DFT results

compound  symmetry  functional  result
TiW2CrN4  P-6m2, no. 187  r²SCAN  calculated density 11.12 g/cm3; mean distance to the closest neighbouring atom 2.141 Å
Sc8FeCu2  C2/m, no. 12  r²SCAN  mean density of states in a window of roughly ±0.4 eV centred on EF 0.690 states/eV per atom
Nb6MoOs  Pmmm, no. 47  r²SCAN  mean density of states in a window of roughly ±0.2 eV centred on EF 0.631 states/eV per atom
InS2  P-3m1, no. 164  HSE06  calculated E_gap 0.00 eV